Calculated properties

Q: What does PBEsol ΔSCF on r2SCAN+rVV10 geometries give for a surface O atom (bonded to Ti, and to Ti of the adsorbate; 0.4 Å below the adsorbate-free surface's top heavy atom) beside the adsorbed product of the step O-H* + TiI4 → O-TiI3* + HI on hydroxylated anatase TiO2(001) at a terminal OH coverage of 4.7 nm⁻² (coverage 0.78 per nm²) (remark: its lab check passed, but had no case like this; the real surface's full reconstruction is left out; the product may have lower forms)?
A: The O 1s binding energy (referenced to the vacuum level of the adsorbate-free surface, calibrated to one measured line) is 535.61 eV and the O 1s BE shift from the substrate signal is -0.08 eV.

Q: What does r2SCAN ΔSCF on r2SCAN+rVV10 geometries give for a surface O atom (bonded to H and Al, and to Al of the adsorbate; donating an H bond to O; level with the adsorbate-free surface's top heavy atom) beside intact adsorbed AlMe3 on (10-10) surface of AlN with one OH group bound to each outermost aluminum atom and one hydrogen atom to each outermost nitrogen atom (coverage 1.08 per nm²) (remark: its lab check passed, but had no case like this; the surface is metastable, as it has a lower form)?
A: The O 1s binding energy (referenced to the vacuum level of the adsorbate-free surface, calibrated to one measured line) is 536.94 eV.

Q: What does HSE06 ΔSCF on r2SCAN+rVV10 geometries give for an O atom (in CH3AlClO3; bonded to H and O; accepting an H bond from O, donating an H bond to O) of the adsorbed product of the step O-AlMeCl* + O3 → O-AlCl(CH2-OOOH)* (earlier: AlMe2Cl monomer binds at O-H and loses Me as CH4) on α-cristobalite SiO2(101) with 4.9 single silanols per nm² (coverage 0.61 per nm²) (remark: its lab check passed, but had no case like this; the product may have lower forms; less sure, as electrons probably drifted into a level that the hole pulls down)?
A: The O 1s binding energy (referenced to the vacuum level of the adsorbate-free surface, calibrated to one measured line) is 539.67 eV and the O 1s BE shift from the substrate signal is 1.72 eV.

Task: estimate the r2SCAN ΔSCF on r2SCAN+rVV10 geometries result for a surface O atom (bonded to 3 Ru, and to Ru of the adsorbate; 0.1 Å above the adsorbate-free surface's top heavy atom) beside intact adsorbed (benzene)(1,3-cyclohexadiene)ruthenium on Ru(0001) with a quarter monolayer of atomic oxygen adsorbed at hcp hollows in a (2×2) arrangement (coverage 0.99 per nm²) (remark: its lab check passed, but had no case like this; partly dissociated, with a bond stretched by over 18%; at best metastable, as a reacted form is lower).
Answer: O 1s binding energy (referenced to the Fermi level, calibrated to one measured line) 530.30 eV

Q: What does HSE06 ΔSCF on r2SCAN+rVV10 geometries give for a surface O atom (bonded to Ga, and to Si of the adsorbate; 1.1 Å above the adsorbate-free surface's top heavy atom) beside reacted SiCl4 (split into Cl2Si (on O) and 2 × Cl (on Ga)) on bare (010)-oriented β-Ga2O3 surface (coverage 0.73 per nm²) (remark: its lab check passed, but had no case like this; the surface is metastable, as it has a lower form; other products may be lower)?
A: The O 1s binding energy (referenced to the vacuum level of the adsorbate-free surface, calibrated to one measured line) is 537.08 eV and the O 1s BE shift from the substrate signal is 0.78 eV.

Q: What does HSE06 ΔSCF on r2SCAN+rVV10 geometries give for a surface O atom (bonded to 3 Hf, and to Ga of the adsorbate; 0.3 Å below the adsorbate-free surface's top heavy atom) beside the adsorbed product of the step GaEt3 → GaEt2* + Et* on clean monoclinic HfO2(-111) surface (coverage 0.76 per nm²) (remark: its lab check passed, but had no case like this; the product may have lower forms)?
A: The O 1s binding energy (referenced to the vacuum level of the adsorbate-free surface, calibrated to one measured line) is 535.48 eV and the O 1s BE shift from the substrate signal is 0.00 eV.

Q: What does r2SCAN ΔSCF on r2SCAN+rVV10 geometries give for a surface O atom (bonded to Ta, and to Ta of the adsorbate; 0.4 Å below the adsorbate-free surface's top heavy atom) beside the adsorbed product of the step O-Ta(NtBu)(NEt2)2* + H2O → O-Ta(NtBu)(NEt2)(OH)* + HNEt2 (earlier: Ta(NtBu)(NEt2)3 binds at O-H and loses NEt2 as HNEt2) on amorphous Ta2O5 with 4.7 OH per nm² (coverage 0.79 per nm²) (remark: its lab check passed, but had no case like this; one small patch, and a learned potential made the glass; the surface is metastable, as it has a lower form; the product may have lower forms)?
A: The O 1s binding energy (referenced to the vacuum level of the adsorbate-free surface, calibrated to one measured line) is 536.02 eV, the O 1s BE shift from the substrate signal is 0.78 eV, the initial-state component of the O 1s binding energy shift with respect to the substrate line is 0.58 eV and the final-state relaxation term in BE(O 1s) − BE(substrate O 1s) is 0.20 eV.

Q: What does HSE06 ΔSCF on r2SCAN+rVV10 geometries give for a surface O atom (bonded to H and In, and to Si of the adsorbate; 0.8 Å above the adsorbate-free surface's top heavy atom) beside the adsorbed product of the step O-H* + Si2Cl6 → O-Si(SiCl3)Cl2* + HCl (SiCl3 = trichlorosilyl) on hydroxylated cubic bixbyite In2O3(111) (3.4 bridging OH/nm²) (coverage 0.56 per nm²) (remark: its lab check passed, but had no case like this; the product may have lower forms)?
A: The O 1s binding energy (referenced to the vacuum level of the adsorbate-free surface, calibrated to one measured line) is 536.40 eV and the O 1s BE shift from the substrate signal is 2.58 eV.